Computed values

Within r²SCAN+rVV10, a Cl atom (in Cl3Ti; bonded to Ti) of the adsorbed product of the step O-H* + TiCl4 → O-TiCl3* + HCl on hydroxylated (0001) surface of hexagonal La<sub>2</sub>O<sub>3</sub> with 10.0 OH groups per nm² (at a coverage of 0.83/nm²) (remark: one of several forms of this termination; the surface is metastable, as it has a lower form; the product may have lower forms) is found to have a d_Cl-Ti of 2.37 Å and a height h above the top non-H atom of the adsorbate-free slab of 2.6 Å.